First-principles data

| crystal | space group | method | remark | energy per atom referenced to the Fddd structure [meV per atom] |
|---|---|---|---|---|
| NbSn2 | I4/mmm | PET-MAD-S 1.6 (machine-learned potential) | - | 113.7 |
| RhSn2 | No. 225 | LDA | doubtful: it includes the strain energy of another functional's geometry | -44.02 |
| Ag3In2 | No. 164 | LAK | doubtful: it includes the strain energy of another functional's geometry | -44.56 |